Task: estimate the RPBE on r2SCAN geometries result for ruthenium-site zirconium (Zr_Ru) in RuTi (Pm-3m, No. 221) (rich limits set by the pure elements or spontaneous vacancies, ignoring other compounds) (remark: not checked against measurements; may not be converged with the cell's size).
Answer: solution energy of Zr under Ru-rich conditions, relative to bulk Zr 2.69 eV and solution energy of Zr under Ti-rich conditions, relative to bulk Zr 1.21 eV

Task: estimate the RPBE on r2SCAN geometries result for silicon-site yttrium (Y_Si) in MoSi₂ (molybdenum disilicide) (I4/mmm, No. 139) (rich limits set by the pure elements or spontaneous vacancies, ignoring other compounds) (remark: not checked against measurements; may not be converged with the cell's size).
Answer: solution energy of Y under Mo-rich conditions, relative to bulk Y 2.30 eV and solution energy of Y under Si-rich conditions, relative to bulk Y 2.99 eV

Task: estimate the RPBE on r2SCAN geometries result for the tungsten interstitial (Wᵢ) in TaN (tantalum nitride) (P-62m, No. 189) (remark: not checked against measurements; may not be converged with the cell's size).
Answer: E_sol(W) vs. bulk W 9.81 eV

Q: What does DFT (r2SCAN) give for magnesium interstitial in amorphous Ti₃₈B₂₅N₃₇ (relaxed from the largest voids, mean over sites) (remark: not checked against measurements; a learned potential made the glass)?
A: The solution energy with bulk magnesium as the reference state is -0.27 eV.

Q: What does HSE06 on r2SCAN geometries give for an interstitial Co atom in densified a-SiO₂ (charge +2, Fermi level at mid-gap, mean over cells' lowest sites) (remark: not checked against measurements; the glass is a bond-switching model)?
A: The insertion energy relative to an isolated Co atom is -1.36 eV.

Task: estimate the PBEsol on r2SCAN geometries result for zirconium-site potassium (K_Zr) in ZrSi₂ (zirconium disilicide) (Cmcm, No. 63) (rich limits set by the pure elements or spontaneous vacancies, ignoring other compounds) (remark: not checked against measurements).
Answer: solution energy of K under Zr-rich conditions, relative to bulk K 5.07 eV and solution energy of K under Si-rich conditions, relative to bulk K 2.79 eV

Task: estimate the RPBE on r2SCAN geometries result for the germanium interstitial (Geᵢ) in WN (tungsten mononitride) (Pm-3m, No. 221) (remark: not checked against measurements).
Answer: E_sol(Ge) vs. bulk Ge 2.85 eV

Task: estimate the PBEsol on r2SCAN geometries result for La on Co's site in CoSi2 (Fm-3m) (rich limits set by the pure elements or spontaneous vacancies, ignoring other compounds) (remark: not checked against measurements).
Answer: solution energy of La under Co-rich conditions, relative to bulk La 5.13 eV and solution energy of La under Si-rich conditions, relative to bulk La 3.40 eV

Q: What does PBEsol on r2SCAN geometries give for iridium-site tantalum (Ta_Ir) in IrAl (Pm-3m, No. 221) (remark: not checked against measurements)?
A: The defect formation energy of dissolved Ta, chemical potentials fixed by bulk Ta and bulk Ir is 2.69 eV.

Q: What does DFT (r2SCAN) give for the sodium interstitial (Naᵢ) in MoP (molybdenum phosphide) (P-6m2, No. 187) (remark: not checked against measurements)?
A: The E_sol(Na) vs. bulk Na is 7.51 eV.

Q: What does r2SCAN on r2SCAN+rVV10 geometries give for one N2 molecule in a-GeO₂ (at one cell's lowest site, centred 3.41 Å from the nearest atom of the undisturbed glass, closest contact N to O 3.13 Å) (remark: not checked against measurements; a learned potential made the glass)?
A: The gas insertion energy E_ins (w.r.t. the free gas, negative for binding) is -0.10 eV.

Q: What does RPBE on rescaled r2SCAN geometries give for the bound Cl–vacancy pair, with the vacancy on the Si site, in RhSi (rhodium silicide) (Pnma, No. 62) (Cl next to 6 Rh and 2 Si, including the vacancy's formation, Cl taken from HCl with release of H2, removed Si referred to the pure element) (remark: not checked against measurements)?
A: The energy of solution ΔE_sol (ZPE not included) is 4.20 eV and the solution energy E_sol with r²SCAN ZPE is 4.20 eV.